First-principles data

Zr2S in P63/mmc / r2SCAN meta-GGA / V/N 20.4 Å^3/atom
Rb2NbF6 in P-3m1 / r2SCAN meta-GGA / ΔHf -3.27 eV atom⁻¹
TaIr3Al2 in P4/mmm / r2SCAN meta-GGA / ΔHf -0.96 eV atom⁻¹
BiCo2O6 in P-31m / r2SCAN meta-GGA / ΔHf -1.10 eV atom⁻¹
PrNi2Bi2 in P4/nmm, (113) surface, no spin / r2SCAN meta-GGA / specific surface energy 0.75 J m-2
L21 Mn2VAl / DFT (PBEsol) / G-modulus 110 GPa / modulus of elasticity 280 GPa
Nb4InC3 in P63/mmc / r2SCAN meta-GGA / ρ_calc 8.02 g/cc / E_hull (compound itself excluded from the hull) -11 meV atom⁻¹ / cohesive energy (E_coh) 7.00 eV atom⁻¹ / DOS at the Fermi level 0.28 per eV per atom
ZrTi2N in Cmmm / r2SCAN meta-GGA / ρ_calc 5.49 g/cc / E_hull (compound itself excluded from the hull) -14 meV atom⁻¹ / DOS at the Fermi level 0.37 per eV per atom
Zr5Sb3O in P63/mcm, (0001) face / r2SCAN meta-GGA / specific surface energy 1.17 J m-2
orthorhombic BiTaO4, (010) face / band alignment (HSE06, as a correction to r2SCAN+rVV10) / HSE06 driving force for photocatalytic H₂ evolution at pH 7 2.62 eV / band-edge overpotential for oxygen evolution χ(O₂) at pH 7 (HSE06) 0.69 eV / minimum HSE06 band-edge margin of the lowest-energy surface for straddling the water redox potentials at neutral pH 0.69 eV
Ti4TaGe3 in P-31m / r2SCAN meta-GGA / ΔHf -0.68 eV atom⁻¹
La27RuIr17 in P1 / r2SCAN meta-GGA (remark: the magnetic order is undecided) / magnetization M 0.03 μ_B/atom
Zr5CuPb3 in P63/mcm, (0001) surface / r2SCAN+rVV10 / vacuum work function 3.53 eV
AgMg2InS4 in Cmmm / r2SCAN+rVV10 / compression modulus 83 GPa
Pt4Te3Br4 in P-1 / HSE06+D3 / V/N 25.7 Å^3/atom
Cu2MgSnSe4 in Pmn21 / r2SCAN meta-GGA / ΔHf -0.61 eV atom⁻¹
Sc4ZrN5 in Immm, C in an interstitial position (C(i)) / r2SCAN meta-GGA / binding energy of a single interstitial C atom -4.39 eV / lattice volume expansion due to a single carbon interstitial 13.1 Å3 / M_tot(host cell + one C atom) − M_tot(host cell) 0.00 μB
HoThCo4 in F-43m / r2SCAN meta-GGA / G-modulus 44 GPa / modulus of elasticity 117 GPa
PaScTc2 in Fm-3m, (331) face / r2SCAN+rVV10 / specific surface energy 2.07 J m-2
Sc3In2Te6 in C2/m / r2SCAN+rVV10 / ΔHf -1.06 eV atom⁻¹
Ag2HgGeTe3Se in Cm / r2SCAN+rVV10 / compression modulus 38 GPa
Zr8In in I4/mmm / r2SCAN+rVV10 / ΔHf -0.10 eV atom⁻¹
pyroxene-type BiGaO3 / an optimally tuned hybrid (PBE-based, with a spin-orbit correction) / calculated band gap indirectness (E_dir − Eg) from the optimally tuned hybrid 0.05 eV
La2Rh4Sb3 in Cmce / r2SCAN meta-GGA / ΔHf -0.87 eV atom⁻¹